Simulation summary

Calculations on H2O adsorbed on Mo(110) precovered with 3.6 PF3 per nm² (1.12 nm² cell) with optB88-vdW//rev-vdW-DF2 (remark: the same calculation in rev-vdW-DF2 missed its lab check on clean surfaces) yield an adsorption energy (negative if bound) of -1.06 eV and a change in adsorption energy from the clean surface (positive if weaker) of -0.37 eV. With HSE06, we obtain for substitutional C on the Si site near the interface of nitrided SiO2 on 4H-SiC(11-20) (3.7 Å inside the 4H-SiC as measured from interface 1, site with 4 bonds to C) (remark: one site in one model; this method missed its lab check) an effective correlation energy U (charge 0) of 3.07 eV and an effective correlation energy U (charge -1) of 0.22 eV. With r²SCAN ΔSCF on r²SCAN+rVV10 geometries, we obtain for a surface O atom (bonded to 3 Ti, and to Cl of the adsorbate; 0.5 Å below the adsorbate-free surface's top heavy atom) beside intact adsorbed ClF3 on clean anatase-TiO2(101) slab (θ = 0.86 nm⁻²) (remark: its lab check passed, but had no case like this; at best metastable, as a reacted form is lower) a core-level O 1s binding energy (from the vacuum level of the adsorbate-free surface, calibrated to one measured line) of 536.47 eV, a core-level O 1s binding-energy shift (relative to the substrate's own line) of 0.89 eV, an initial-state part of the O 1s shift (relative to the substrate's own line) of 0.80 eV and a final-state (screening) part of the O 1s shift (relative to the substrate's own line) of 0.09 eV. Calculations on an O atom (in OH; bonded to H, and to 4 Cu of the surface; one of 2 alike) of reacted H2O2 (split into 2 × OH (on Cu)) on adsorbate-free Cu(100) (θ = 0.99 nm⁻²) with r²SCAN+rVV10 (remark: other products may be lower) yield a bond length O-H of 0.97 Å, a shortest bond length O-Cu (to the surface) of 2.12 Å, a longest bond length O-Cu (to the surface) of 2.15 Å and a height above the adsorbate-free surface's top heavy atom of 1.2 Å. Calculations on SiF3CH3 on Pt(111) with RPBE//rev-vdW-DF2 (remark: the same calculation in rev-vdW-DF2 missed its lab check) yield an adsorption energy (negative if bound) of 0.17 eV and a formation energy (against CH4(g), SiH4(g), HF(g) and H2(g)) of -3.20 eV. Calculations on a regular Al-O bond near the interface of Al2O3 on Si(001) (1.8 Å into the amorphous Al2O3 from interface 1, the upper (001) face of Si against Al2O3, total charge 0, reaction: Al-O + H2O → Al-OH + H-O) with r²SCAN+rVV10 + transition-state theory with a kT/h prefactor (remark: one path at one site in one model; an end point may not be fully relaxed; more than one step, with one saddle converged; not checked against measurements) yield a log10 of the zero-point-corrected reverse rate per second (at 125 °C) of 1.3 and a log10 of the zero-point-corrected reverse rate per second (at 400 °C) of 6.3. With PBEsol, we obtain for cobalt metal (#194) (under (0001)[1-100] shear, all other stress components relaxed) a strain energy (at 14% shear strain) of 48.9 meV/atom. With r²SCAN molecular dynamics, we obtain for one impact of a neutral 35 eV Ar atom on a-SiO2 surface at a free OH coverage of 1.4 per nm² (perpendicular impact, aimed 0.34 Å laterally from an O atom lying 0.6 Å beneath the top and 1.46 Å from a Si atom 1.2 Å beneath the top, 0 K slab) (remark: not checked against measurements; one trajectory, not a mean; a learned potential made the glass) a relaxed depth of the Ar that stays (below the host's highest atom, negative above it) of 1.0 Å, a distance from the Ar that stays to the nearest H atom (after relaxing) of 2.57 Å, a number of the slab's bonds left broken (between the atoms that remain, after relaxing) of 1 and a number of new bonds in the slab (between the atoms that remain, after relaxing) of 3. With collision-limit rate theory on PBE0-D3(BJ)//ωB97X-D3(BJ), we obtain for the gas-phase oxidative addition Ru(acac)2(CO) + SiH2Cl2 → RuH(SiHCl2)(acac)2(CO) (acac: acetylacetonate) (remark: the same calculation in ωB97M-V missed its lab check on rates; no saddle was found, and the real rate may be far lower; may be far slower at low pressure; a second search found a slower path, over a saddle; the bond is only partly broken in the product) a log10 of an upper bound on the rate constant in cm³ molecule⁻¹ s⁻¹ (100 °C, high-pressure limit) of -9.6, a log10 of an upper bound on the rate constant in cm³ molecule⁻¹ s⁻¹ (200 °C, high-pressure limit) of -9.5, a log10 of an upper bound on the rate constant in cm³ molecule⁻¹ s⁻¹ (300 °C, high-pressure limit) of -9.5 and a log10 of an upper bound on the rate constant in cm³ molecule⁻¹ s⁻¹ (400 °C, high-pressure limit) of -9.5. Calculations on an O atom (bonded to 1 In and 3 Zn; 3.76 Å from the defect) at an O vacancy holding one H (charge +1; as H on metal; the missing O was bonded to 3 In and 1 Zn; nearest metals In at 2.0 Å, Zn at 2.2 Å, In at 2.2 Å, In at 2.7 Å and Zn at 3.3 Å) in amorphous In-Zn oxide (In:Zn = 2:1) with LAK on r²SCAN geometries (remark: such values missed their lab check; a learned potential made the glass; the sign means little, as η is near 1) yield a quadrupole coupling C_Q of ¹⁷O of -0.85 MHz. With rev-vdW-DF2, we obtain for atomic N on the Si-terminated MnP-type RhSi(011) surface (axes b < a < c, the most weakly bound atom of an adsorbed layer of 10.1 N atoms/nm² (8 per cell), with the others left on the surface, most stable site) (remark: metastable, as a structure with a displaced host atom lies over 1 eV lower) a height of N above the clean surface's top atoms of 0.72 Å, a distance from N to the nearest Si of 1.71 Å, a distance from N to the nearest Rh of 2.02 Å, a distance from N to the nearest other N of the layer of 2.83 Å and a Bader charge of N of -1.26 e. With PBEsol (partly with r²SCAN force constants) + T-matrix, we obtain for Mg on the Ga site in alpha-gallia (#167) (defect charge of +1) (remark: not checked against measurements; the defect's scattering is probably a little low; a charged defect's resonance can depend on the cell's size) a lowest resonant phonon-scattering frequency (sharp or broad, from the scattering phase shifts) of 7.1 THz. With PBEsol on r²SCAN+rVV10 geometries, we obtain for a shorted capacitor of wurtzite GaN (0001) between SrO-ended SrVO3(001) electrodes (8 cation planes thick, cubic perovskite SrVO3 strained to fit the film, abrupt single-domain model) (remark: not checked against measurements; an electrode reconstructed; sensitive to spin; carriers spilled into the film in r2SCAN+rVV10, so barriers and fields reflect a pinned band edge, not the interface) an out-of-plane electric field in the film (negative if it opposes the polarization) of -15.3 MV/cm. With HSE06 on r²SCAN geometries, we obtain for Be_Si at the 60° perfect dislocation in elemental silicon (#227) (Burgers vector 1/2⟨110⟩, line along ⟨110⟩, glide plane (111), core structure: glide set, with a 5/7 ring and its core atoms paired along the line, one defect per 15.4 Å of line) (remark: the same calculation in r2SCAN missed its lab check) a binding energy to the dislocation (positive if they attract, Fermi level at mid-gap, charge 0 at the core and -2 in the bulk) of 0.98 eV, a binding energy to the dislocation (positive if they attract, charge 0) of 1.61 eV and a binding energy to the dislocation (positive if they attract, charge -2) of 0.48 eV. Calculations on the etch step (*Ge)(*Si)(*SiH)GeH + F2(g) → (*Si)(*SiH)GeHF + *GeF (F2 breaking the Ge-Ge back bond) on hydrogen-passivated Si0.5Ge0.5(100)-2×1 surface with a single H bonded to every dimer atom (at the reacting Ge, whose initial neighbours H, Si, Si and Ge sit at 1.54, 2.40, 2.46 and 2.44 Å, with cleavage of the 2.44 Å bond, lateral cell area 1.22 nm²) with HSE06-D3(BJ)//r²SCAN+rVV10 (remark: not checked against measurements; one random arrangement of the alloy) yield a reaction energy (from the separated reactants to the product) of -5.18 eV. Calculations on a K interstitial defect in Bi3SbTe6 (#166) (ordered phase of the alloy) with HSE06 + a hydrogenic model with r²SCAN's band mass (remark: a lower state may be missing; spin-orbit coupling matters here, and is left out; this method missed its lab check) yield a transition level above valence band (+1/0) of 0.72 eV and a transition level below conduction band (+1/0) of 0.00 eV. With TASK, we obtain for H_i near the HfO2/GaN(0001) interface (1.1 Å into the amorphous HfO2 from interface 1, the Ga face, (0001), of GaN against HfO2, bonded to 1 O at charge +1, bonded to 1 Ga + 1 Hf at charge -1) (remark: one site in one model; its depth differs with its charge; the same calculation in HSE06 missed its lab check) a transition level above valence band of GaN (+1/-1) of 2.95 eV. With PBEsol, we obtain for perovskite BaTiO3 with 6 Ca for Ba and 6 Hf for Ti in 8 formula units (one quasi-random cell, stress-free, space group Cc, pseudocubic axes a ≤ b ≤ c) (remark: not checked against measurements) a lattice constant a of 3.984 Å, a lattice constant b of 3.984 Å, a lattice constant c of 4.011 Å and a volume per formula unit of 63.66 Å³. Calculations on an O atom (bonded to 2 In and 1 Ga; 2.79 Å from the defect) at interstitial H (charge -1; as a hydroxyl; nearest metals Ga at 2.3 Å, In at 2.6 Å, In at 2.8 Å, In at 2.8 Å and Ga at 3.0 Å) in amorphous In-Ga-Zn oxide (In:Ga:Zn = 3:1:2) with LAK on r²SCAN geometries (remark: such values missed their lab check; a learned potential made the glass; it may ionize in a larger cell; metals trap two of the electrons, and in HSE06 such forms are almost never as stable as charge +1) yield a quadrupole coupling C_Q of ¹⁷O of 3.95 MHz. With HSE06, we obtain for a pair made of S on the P site and a Ga monovacancy in 3C-gallium monophosphide (charge 0, spin 1, about C3v symmetry, nucleus: P with 4 Ga at 2.36 to 2.38 Å, 3.93 Å from the atom with the most spin, mean of 6 alike) a net spin on the atom (in its Voronoi cell) of 0.039 electrons, a net s spin on the atom (in its PAW sphere) of 0.002 electrons and a net p spin on the atom (in its PAW sphere) of 0.024 electrons. With PBE0-D3(BJ) on r²SCAN+rVV10 geometries, we obtain for the reaction Si-Si + HBr → Si-Br + H-Si of one molecule with one Si-Si bond in hydrogenated amorphous silicon carbide (SiC:H) with 42% H (modelled as Si40C44H60) (at one 2.39 Å bond picked for a low transition state, for a low product and as typical, with the attacked Si bonded to 2 C and 2 Si, and the leaving Si to 1 H, 2 C and 1 Si at angles of 98°, 116° and 116° to the bond) (remark: the same calculation in r2SCAN+rVV10 missed its lab check on reaction energies; the glass is a bond-switching model) a reaction energy (from the free gas and the empty glass, negative if favourable) of -0.50 eV. Calculations on the reactant complex of the gas-phase insertion SiHCl3 + GeH2 → GeH3SiCl3 (singlet) with PW6B95-D3(BJ)//ωB97X-D3(BJ) (remark: not checked against measurements) yield an enthalpy at 298 K relative to the separated reactants of -31.5 kJ/mol. Calculations on (0001) cleavage with Hf replacing Ru atoms at the fracture plane in elemental ruthenium (#194) (3.95 Hf atoms/nm² (1 per 4 primitive surface cells), charge-neutral supercell, cleaved between atomic layers 2.13 Å apart) with r²SCAN+rVV10 on r²SCAN geometries (remark: not checked against measurements) yield a relaxed work of separation (both faces together) of 6.08 J/m². With LAK ΔSCF on r²SCAN geometries, we obtain for an O atom (of a hydroxyl; neighbours Zn at 2.00 Å (which has 4 O), In at 2.16 Å (6 O), In at 2.29 Å (5 O); H at 1.010 Å; 1.01 Å from the defect) at interstitial H (charge -1; as a hydroxyl; nearest metals Zn at 2.5 Å, Zn at 2.6 Å, Zn at 2.6 Å, Ga at 2.7 Å and In at 2.7 Å) in amorphous In-Ga-Zn oxide (In:Ga:Zn = 2:1:3) (remark: a learned potential made the glass; it may ionize in a larger cell; metals trap two of the electrons, and in HSE06 such forms are almost never as stable as charge +1; without the cell's charged background, about 0.2 eV higher per unit of positive charge) a core-level O 1s binding-energy shift (relative to its element's mean in the defect-free film) of 0.41 eV.